DFT results

| Crystal | Case | Theory | Remark | Vertical photoluminescence energy for electron capture at charge 0 [eV] | Vertical photoionisation energy for electron release from charge state -1 [eV] | Vertical optical emission energy, defect to valence band, charge -1 before capture [eV] | E_abs for hole photoemission to the valence band from q = 0 (vertical) [eV] |
|---|---|---|---|---|---|---|---|
| low quartz (silica) | carbon interstitial, net spin 0 μB at charge 0 and 1 μB at charge -1 | HISS | such values missed their lab check | 0.83 | 4.93 | 4.05 | 8.14 |